With DFT (LDA), we obtain for rhombohedral HgMgS₂ [R3m] a m_e* of 0.09 m₀.
With AM05, we obtain for trigonal lithium metaniobate (4 GPa) (remark: doubtful) a m_e* of 1.03 m₀.
With DFT-PBEsol, we obtain for rhombohedral CCdS₃ [R3̄c] a m_e* of 0.49 m₀.
Calculations on rhombohedral AlN₂Sc [R3m] (+0.8% axial strain in the [11̄00] direction) with DFT-PBEsol (remark: doubtful) yield a m_e* of 1.65 m₀.
With DFT (r2SCAN), we obtain for tetragonal Al₂AsP [P4̄m2] a m_e* of 0.30 m₀.
Calculations on strontiofluorite (strontium difluoride) ((110) plane strained biaxially by +1.5%) with vdW-DF-cx yield a m_e* of 0.50 m₀.
Calculations on lime (CaO) (8 GPa) with DFT (LDA) yield a m_e* of 0.51 m₀. Experimentally, CaO (phase not stated) at ambient pressure has an electron mass of 0.5 m_e (700 K, Hall mobility).
With PW91, we obtain for AlSb [F-43m] (+5.4% shear strain between [001] and [110]) a m_e* of 0.17 m₀. Measurements on unstrained AlSb (zincblende, F-43m) find an electron mass of 0.39 m_e (X minimum).